With rev-vdW-DF2//r²SCAN+rVV10, we obtain for the reaction Ru(tmm)(CO)3 → Ru(tmm)(CO)2* + CO (Ru(tmm)(CO)3 = tricarbonyl(trimethylenemethane)ruthenium) at a full inhibitor layer of butylphosphonic acid (bound by BuPO3H2 + OH* → PC4H10O3* + H2O; 3.3 per nm²), less one molecule per cell, on amorphous HfO₂ film surface with an areal OH density of 6.7/nm² (1.19 nm² cell) (remark: not checked against measurements; one patch of a glass that a learned potential made) a reaction energy with the products still adsorbed, referenced to the separated reactants of 1.05 eV and a reaction energy to the fully separated products, referenced to the separated reactants of 1.12 eV.

With optB88-vdW//rev-vdW-DF2, we obtain for SiHN(C(CH3)(NCH3))(CH3) adsorbed on Si-terminated IrSi(011) (axes b < a < c) (remark: the same calculation in rev-vdW-DF2 missed its lab check) a formation energy ΔEf with respect to gaseous CH₄, NH₃, SiH₄ and H₂ of 1.08 eV.

Calculations on an isolated pair of neutral Na and Te atoms (lowest electronic state found, head-on collision, by centre-of-mass energy) with scalar-relativistic LDA (remark: not checked against measurements) yield a closest-approach distance at 1 eV of 1.944 angstrom, a closest-approach distance at 3 eV of 1.804 angstrom, a closest-approach distance at 10 eV of 1.550 angstrom, a closest-approach distance at 30 eV of 1.270 angstrom, a closest-approach distance at 100 eV of 0.991 angstrom and a closest-approach distance at 300 eV of 0.758 angstrom.

Calculations on gaseous Fe(C2Me2)(CO)3⁺ (quartet, cation of: (2-butyne)tricarbonyliron) with ωB97X-D3(BJ) (remark: a ground state's spin is unsure) yield a zero point energy (ZPE) of 2.954 eV.

With detailed balance with unit sticking on optB88-vdW//rev-vdW-DF2, we obtain for C₂H₂ adsorbed on the Si-terminated (101̄1) surface of hexagonal MoSi₂ (remark: the same calculation in rev-vdW-DF2 missed its lab check on binding energies) a desorption rate constant at 200 °C, log10(k/s⁻¹) of -10.2, a desorption rate constant at 300 °C, log10(k/s⁻¹) of -5.4 and a desorption rate constant at 400 °C, log10(k/s⁻¹) of -2.0.

Calculations on an inhibitor layer of ethanethiol (bound by EtSH → C2H5S* + ½ H2) on clean tungsten (110) surface (1.48 nm² cell) with RPBE//r²SCAN+rVV10 (remark: r2SCAN+rVV10 missed its lab check on layers' densities and losses) yield a reaction energy per molecule for raising the grafting density from 0 to 0.7 nm⁻² of -1.71 eV, a reaction energy per molecule for raising the grafting density from 0.7 to 1.3 nm⁻² of -1.65 eV, a reaction energy per molecule for raising the grafting density from 1.3 to 2 nm⁻² of -1.65 eV, a reaction energy per molecule for raising the grafting density from 2 to 2.7 nm⁻² of -1.53 eV, a reaction energy per molecule for raising the grafting density from 2.7 to 4 nm⁻² of -1.18 eV and a reaction energy per molecule for raising the grafting density from 4 to 4.7 nm⁻² of -1.16 eV.

Calculations on one N2 molecule in amorphous ZrO2 (at one cell's bottleneck, in a ring of 6 Zr and 6 O atoms, centred 1.32 Å from the nearest atom of the undisturbed glass, closest contact N to O 2.09 Å) with rev-vdW-DF2 on r²SCAN+rVV10 geometries (remark: not checked against measurements; a learned potential made the glass; bonds of the glass change; for the intact gas, which may also react with the glass; a lower path may be missing) yield an energy barrier for permeation from the gas phase to the highest saddle point on the most favourable path through the glass of 5.21 eV and a diffusion barrier (highest point on the lowest-barrier path through the glass, relative to the lowest-energy site) of 4.04 eV.

With transition-state theory on r²SCAN+rVV10, we obtain for the reaction AsH2C(CH3)3(g) → AsHC(CH3)3* + H* (dissociative adsorption) at the two atoms of one dimer (bare Ge and bare Ge) on clean Ge(001)-2×1 (2.56 nm² cell) (remark: this method missed its lab check on barriers) a base-10 logarithm of the rate constant (s⁻¹) at 300 °C, with the adsorbed state as the initial state of 7.1, a base-10 logarithm of the rate constant (s⁻¹) at 400 °C, with the adsorbed state as the initial state of 8.0 and a base-10 logarithm of the rate constant (s⁻¹) at 500 °C, with the adsorbed state as the initial state of 8.6.